Q: What does BEEF-vdW on rev-vdW-DF2 geometries give for an ordered monolayer of the thiol C6H6S (R-SH → RS* + ½ H2, R = phenyl) on (100) face of bare copper (5.26 molecules per nm², 2 per cell) (remark: not checked against measurements; without the metal adatoms that real thiolates bind)?
A: The reaction energy per molecule (from the uncoated surface and the gas, negative if favourable) is -1.09 eV.

Task: estimate the HSE06-D3(BJ)//r²SCAN+rVV10 result for the reaction O-AlEt2* + H → O-AlEt(CH2CH2)* + H2 (hydrogen abstraction by a radical; following O-H* + AlEt3 → O-AlEt2* + C2H6; the grafted Al is bonded to one O and one OH of the surface) on α-cristobalite SiO₂(101) at a hydroxyl coverage of 4.9 nm⁻² (one OH per silanol Si) (1.63 nm² cell).
Answer: calculated gap of the thin slab with its surface states (before the step) 5.11 eV, highest occupied level of the slab (before the step, relative to vacuum) -6.53 eV, lowest unoccupied level of the slab (before the step, relative to vacuum) -1.42 eV, calculated gap of the thin slab with its surface states (at the transition state) 3.00 eV, calculated gap of the thin slab with its surface states (after the step, with any gaseous product gone) 3.17 eV and highest occupied level of the slab (after the step, with any gaseous product gone, relative to vacuum) -4.66 eV

Task: estimate the ωB97X-D3(BJ) result for gaseous GaMe2(SH)⁺ (doublet, cation of: dimethyl(sulfanyl)gallium).
Answer: Ga-C distance (center to ligand) 1.927 Å, Ga-S distance 2.509 Å, C-Ga-C angle 154 degrees and C-Ga-S angle 103 degrees

Task: estimate the transition-state theory on r²SCAN+rVV10 result for the ligand transfer F* + SnCl4 → Cl* + SnFCl3, which hands Cl to a top Hf atom (originally bonded to 5 F and 1 O) on a-HfO₂ with 6.7 F/nm² (1.19 nm² cell) (remark: this method missed its lab check on barriers; a higher saddle may lie on the way; a lower path may exist; one patch of a glass that a learned potential made; the barrier may be largely the molecule's release from another site; the products lie above the transition state; the surface is metastable, as it has a lower form).
Answer: log10 of the rate of crossing the barrier in s⁻¹ (from the gas at 1 Torr, per free site, 250 °C) 3.6, log10 of the rate of crossing the barrier in s⁻¹ (from the gas at 1 Torr, per free site, 350 °C) 3.0, log10 of the rate constant of crossing the barrier in s⁻¹ (from the adsorbed state, 150 °C) 3.0, log10 of the rate constant of crossing the barrier in s⁻¹ (from the adsorbed state, 250 °C) 4.7 and log10 of the rate constant of crossing the barrier in s⁻¹ (from the adsorbed state, 350 °C) 5.9

Task: estimate the PBE0-D3(BJ)//ωB97X-D3(BJ) result for gaseous AlMe(nBu) (name: butyl(methyl)aluminium) (remark: not checked against measurements).
Answer: vertical ionization energy 6.69 eV, vertical electron affinity 0.39 eV, adiabatic electron affinity 0.83 eV and anion vertical detachment energy 1.08 eV

Q: What does rev-vdW-DF2 give for the H-transfer step from adsorbed CH₂CHCH₂O to the Rh(111) surface, CH₂CHCH₂O* → CH₂CHCHO* + H* (remark: this method missed its lab check)?
A: The activation barrier from the adsorbed reactant is 0.22 eV.

Q: What does HSE06 on r²SCAN geometries give for an O atom (bonded to 3 In and 1 Zn at 1.95 to 2.26 Å) in amorphous ternary oxide containing indium and zinc in a mole ratio of 1 to 2 (defect-free, quenched sample 1) (remark: such values missed their lab check; a learned potential made the glass)?
A: The quadrupole coupling C_Q of ¹⁷O is 2.47 MHz.

Task: estimate the rev-vdW-DF2 result for NH₂(ads) on PhEt/Ru(0001) (PhEt coverage 1.3 nm⁻²) (1.59 nm² cell, PhEt: ethylbenzene) (remark: this method missed its lab check on clean surfaces; the clean surface's cell may differ in width).
Answer: change in adsorption energy from the clean surface (positive if weaker) 0.18 eV